Compound; Space group; System; Theory; γ_surf [J m⁻²]
As2Te3; P63cm; (10-13) surface; r²SCAN+rVV10; 0.31
V2Ru3Sb; P-3m1; (0001) surface; GGA-PBEsol; 1.18